Simulation summary

tetragonal scandium niobate (No. 115)
functional: DFT-r2SCAN
remark: doubtful
mean electron mass: 0.68 m_e

InAlO3 (P63/mmc), +2% biaxial strain in the (10-10) plane
functional: DFT (LDA)
mean electron mass: 0.27 m_e

Al5InGa2P2As6 (Pm)
functional: DFT-PBEsol
remark: doubtful
mean electron mass: 0.34 m_e

trigonal In2BiLaO6 (No. 164), under biaxial strain of -2.4% in the (0001) plane
functional: PBE+D3
mean electron mass: 0.49 m_e